Simulation summary

ReN (F-43m, no. 216) was studied in r²SCAN, where its formation energy from the elements equals 0.46 eV per atom.
Zn2AuInO4 (R-3m) was studied in r²SCAN, where its formation energy from the elements equals -1.41 eV per atom.
Within r²SCAN, LiMnOs3 (C2/m, no. 12) is found to have a formation energy from the elements of 0.02 eV per atom.
Mg3MnScN4 (P2_1/c, no. 14) was studied in r²SCAN, where its formation energy from the elements equals -1.07 eV per atom.